Relaxed structures from a DFT study of these cases:
- triangular 10-atom Ir islands on the (111) surface of Ir (Fm-3m); unreconstructed, one layer high on the crystal's own sites, 6×6 cell, one bounded by A steps (square microfacets) and one by B steps (triangular microfacets)
- a triangular 10-atom Ir island on the (111) surface of Ir (Fm-3m); unreconstructed, one layer high on the crystal's own sites, 6×6 cell

They can include metastable forms, forms that only their symmetry keeps from distorting, and reference structures, such as a clean host or a free molecule. Many lattices were held, and may come from another functional.

A slab (154 Ir atoms), relaxed in PBEsol with the first 72 atoms held:
154
Lattice="16.2722 0 0 8.1361 14.0922 0 0 0 20.6" pbc="T T F"
Ir 0 0 5.478
Ir 2.712 0 5.478
Ir 5.424 0 5.478
Ir 8.136 0 5.478
Ir 10.848 0 5.478
Ir 13.56 0 5.478
Ir 1.356 2.349 5.478
Ir 4.068 2.349 5.478
Ir 6.78 2.349 5.478
Ir 9.492 2.349 5.478
Ir 12.204 2.349 5.478
Ir 14.916 2.349 5.478
Ir 2.712 4.697 5.478
Ir 5.424 4.697 5.478
Ir 8.136 4.697 5.478
Ir 10.848 4.697 5.478
Ir 13.56 4.697 5.478
Ir 16.272 4.697 5.478
Ir 4.068 7.046 5.478
Ir 6.78 7.046 5.478
Ir 9.492 7.046 5.478
Ir 12.204 7.046 5.478
Ir 14.916 7.046 5.478
Ir 17.628 7.046 5.478
Ir 5.424 9.395 5.478
Ir 8.136 9.395 5.478
Ir 10.848 9.395 5.478
Ir 13.56 9.395 5.478
Ir 16.272 9.395 5.478
Ir 18.984 9.395 5.478
Ir 6.78 11.743 5.478
Ir 9.492 11.743 5.478
Ir 12.204 11.743 5.478
Ir 14.916 11.743 5.478
Ir 17.628 11.743 5.478
Ir 20.34 11.743 5.478
Ir 1.356 0.783 7.693
Ir 4.068 0.783 7.693
Ir 6.78 0.783 7.693
Ir 9.492 0.783 7.693
Ir 12.204 0.783 7.693
Ir 14.916 0.783 7.693
Ir 2.712 3.132 7.693
Ir 5.424 3.132 7.693
Ir 8.136 3.132 7.693
Ir 10.848 3.132 7.693
Ir 13.56 3.132 7.693
Ir 16.272 3.132 7.693
Ir 4.068 5.48 7.693
Ir 6.78 5.48 7.693
Ir 9.492 5.48 7.693
Ir 12.204 5.48 7.693
Ir 14.916 5.48 7.693
Ir 17.628 5.48 7.693
Ir 5.424 7.829 7.693
Ir 8.136 7.829 7.693
Ir 10.848 7.829 7.693
Ir 13.56 7.829 7.693
Ir 16.272 7.829 7.693
Ir 18.984 7.829 7.693
Ir 6.78 10.178 7.693
Ir 9.492 10.178 7.693
Ir 12.204 10.178 7.693
Ir 14.916 10.178 7.693
Ir 17.628 10.178 7.693
Ir 20.34 10.178 7.693
Ir 8.136 12.526 7.693
Ir 10.848 12.526 7.693
Ir 13.56 12.526 7.693
Ir 16.272 12.526 7.693
Ir 18.984 12.526 7.693
Ir 21.696 12.526 7.693
Ir 2.708 1.564 9.893
Ir 5.424 1.567 9.877
Ir 8.14 1.564 9.893
Ir 10.848 1.568 9.884
Ir 13.56 1.572 9.875
Ir 16.272 1.568 9.884
Ir 4.069 3.914 9.877
Ir 6.779 3.914 9.877
Ir 9.49 3.903 9.884
Ir 12.202 3.906 9.87
Ir 14.918 3.906 9.87
Ir 17.631 3.903 9.884
Ir 5.424 6.267 9.893
Ir 8.125 6.267 9.884
Ir 10.844 6.261 9.871
Ir 13.56 6.259 9.866
Ir 16.277 6.261 9.871
Ir 18.995 6.267 9.884
Ir 6.782 8.611 9.884
Ir 9.484 8.615 9.87
Ir 12.2 8.614 9.866
Ir 14.92 8.614 9.866
Ir 17.637 8.615 9.87
Ir 20.338 8.611 9.884
Ir 8.142 10.957 9.875
Ir 10.842 10.967 9.87
Ir 13.56 10.966 9.871
Ir 16.279 10.967 9.87
Ir 18.979 10.957 9.875
Ir 21.696 10.954 9.873
Ir 9.494 13.308 9.884
Ir 12.196 13.317 9.884
Ir 14.925 13.317 9.884
Ir 17.626 13.308 9.884
Ir 20.334 13.313 9.873
Ir 23.058 13.313 9.873
Ir 0.022 0.013 12.037
Ir 10.826 0.013 12.037
Ir 13.56 0.033 12.004
Ir 8.138 4.699 12.047
Ir 10.851 4.698 12.042
Ir 13.56 4.698 12.04
Ir 16.269 4.698 12.042
Ir 18.982 4.699 12.047
Ir 9.494 7.048 12.042
Ir 12.207 7.048 12.04
Ir 14.913 7.048 12.04
Ir 17.626 7.048 12.042
Ir 5.424 9.37 12.037
Ir 10.849 9.394 12.04
Ir 13.56 9.391 12.04
Ir 16.271 9.394 12.04
Ir 6.809 11.727 12.004
Ir 12.203 11.74 12.042
Ir 14.917 11.74 12.042
Ir 20.311 11.727 12.004
Ir 13.56 14.089 12.047
Ir 2.744 0.005 12.13
Ir 8.104 0.005 12.13
Ir 1.377 2.374 12.13
Ir 4.085 2.358 12.06
Ir 6.763 2.358 12.06
Ir 9.472 2.374 12.13
Ir 12.211 2.397 12.125
Ir 14.909 2.397 12.125
Ir 5.424 4.678 12.06
Ir 4.056 7.015 12.13
Ir 6.792 7.015 12.13
Ir 8.181 9.377 12.125
Ir 18.939 9.377 12.125
Ir 9.531 11.713 12.125
Ir 17.59 11.713 12.125
Ir 1.206 0.696 14.162
Ir 9.642 0.696 14.162
Ir 12.245 0.693 14.154
Ir 14.875 0.693 14.154
Ir 5.424 8.002 14.162
Ir 6.723 10.258 14.154
Ir 20.398 10.258 14.154
Ir 8.037 12.536 14.154
Ir 19.083 12.536 14.154
Ir 21.696 12.526 14.195

A slab (154 Ir atoms), relaxed in PBEsol with the first 72 atoms held:
154
Lattice="16.2722 0 0 8.1361 14.0922 0 0 0 20.6" pbc="T T F"
Ir 0 0 5.478
Ir 2.712 0 5.478
Ir 5.424 0 5.478
Ir 8.136 0 5.478
Ir 10.848 0 5.478
Ir 13.56 0 5.478
Ir 1.356 2.349 5.478
Ir 4.068 2.349 5.478
Ir 6.78 2.349 5.478
Ir 9.492 2.349 5.478
Ir 12.204 2.349 5.478
Ir 14.916 2.349 5.478
Ir 2.712 4.697 5.478
Ir 5.424 4.697 5.478
Ir 8.136 4.697 5.478
Ir 10.848 4.697 5.478
Ir 13.56 4.697 5.478
Ir 16.272 4.697 5.478
Ir 4.068 7.046 5.478
Ir 6.78 7.046 5.478
Ir 9.492 7.046 5.478
Ir 12.204 7.046 5.478
Ir 14.916 7.046 5.478
Ir 17.628 7.046 5.478
Ir 5.424 9.395 5.478
Ir 8.136 9.395 5.478
Ir 10.848 9.395 5.478
Ir 13.56 9.395 5.478
Ir 16.272 9.395 5.478
Ir 18.984 9.395 5.478
Ir 6.78 11.743 5.478
Ir 9.492 11.743 5.478
Ir 12.204 11.743 5.478
Ir 14.916 11.743 5.478
Ir 17.628 11.743 5.478
Ir 20.34 11.743 5.478
Ir 1.356 0.783 7.693
Ir 4.068 0.783 7.693
Ir 6.78 0.783 7.693
Ir 9.492 0.783 7.693
Ir 12.204 0.783 7.693
Ir 14.916 0.783 7.693
Ir 2.712 3.132 7.693
Ir 5.424 3.132 7.693
Ir 8.136 3.132 7.693
Ir 10.848 3.132 7.693
Ir 13.56 3.132 7.693
Ir 16.272 3.132 7.693
Ir 4.068 5.48 7.693
Ir 6.78 5.48 7.693
Ir 9.492 5.48 7.693
Ir 12.204 5.48 7.693
Ir 14.916 5.48 7.693
Ir 17.628 5.48 7.693
Ir 5.424 7.829 7.693
Ir 8.136 7.829 7.693
Ir 10.848 7.829 7.693
Ir 13.56 7.829 7.693
Ir 16.272 7.829 7.693
Ir 18.984 7.829 7.693
Ir 6.78 10.178 7.693
Ir 9.492 10.178 7.693
Ir 12.204 10.178 7.693
Ir 14.916 10.178 7.693
Ir 17.628 10.178 7.693
Ir 20.34 10.178 7.693
Ir 8.136 12.526 7.693
Ir 10.848 12.526 7.693
Ir 13.56 12.526 7.693
Ir 16.272 12.526 7.693
Ir 18.984 12.526 7.693
Ir 21.696 12.526 7.693
Ir 2.713 1.566 9.878
Ir 5.424 1.564 9.902
Ir 8.135 1.566 9.878
Ir 10.836 1.568 9.883
Ir 13.56 1.563 9.871
Ir 16.284 1.568 9.883
Ir 4.067 3.915 9.902
Ir 6.781 3.915 9.902
Ir 9.489 3.908 9.885
Ir 12.204 3.912 9.869
Ir 14.916 3.912 9.869
Ir 17.632 3.908 9.885
Ir 5.424 6.262 9.878
Ir 8.129 6.264 9.885
Ir 10.847 6.262 9.863
Ir 13.56 6.264 9.865
Ir 16.274 6.262 9.863
Ir 18.992 6.264 9.885
Ir 6.776 8.6 9.883
Ir 9.49 8.613 9.869
Ir 12.205 8.611 9.865
Ir 14.916 8.611 9.865
Ir 17.631 8.613 9.869
Ir 20.344 8.6 9.883
Ir 8.134 10.962 9.871
Ir 10.846 10.962 9.869
Ir 13.56 10.962 9.863
Ir 16.274 10.962 9.869
Ir 18.986 10.962 9.871
Ir 21.696 10.952 9.884
Ir 9.5 13.318 9.883
Ir 12.2 13.315 9.885
Ir 14.92 13.315 9.885
Ir 17.62 13.318 9.883
Ir 20.333 13.313 9.884
Ir 23.06 13.313 9.884
Ir 13.56 0.001 12.048
Ir 4.059 2.343 12.027
Ir 6.789 2.343 12.027
Ir 12.23 2.353 12.049
Ir 14.891 2.353 12.049
Ir 5.424 4.708 12.027
Ir 10.882 4.713 12.042
Ir 13.56 4.71 12.039
Ir 16.238 4.713 12.042
Ir 12.207 7.047 12.04
Ir 14.914 7.047 12.04
Ir 9.523 7.067 12.042
Ir 17.597 7.067 12.042
Ir 8.152 9.415 12.049
Ir 10.859 9.388 12.039
Ir 13.56 9.392 12.04
Ir 16.261 9.388 12.039
Ir 18.968 9.415 12.049
Ir 6.781 11.743 12.048
Ir 9.483 11.719 12.049
Ir 12.201 11.706 12.042
Ir 14.919 11.706 12.042
Ir 17.637 11.719 12.049
Ir 20.34 11.743 12.048
Ir 0 0 12.133
Ir 10.848 0 12.133
Ir 9.56 2.407 12.134
Ir 17.56 2.407 12.134
Ir 8.223 4.748 12.11
Ir 18.897 4.748 12.11
Ir 6.864 7.076 12.134
Ir 20.256 7.076 12.134
Ir 5.424 9.395 12.133
Ir 10.864 14.004 12.134
Ir 13.56 13.992 12.11
Ir 16.256 14.004 12.134
Ir 1.517 0.876 14.141
Ir 9.332 0.876 14.141
Ir 5.424 7.643 14.141
Ir 4.122 0.877 14.173
Ir 6.726 0.877 14.173
Ir 2.821 3.131 14.173
Ir 5.424 3.132 14.214
Ir 8.027 3.131 14.173
Ir 4.123 5.386 14.173
Ir 6.726 5.386 14.173
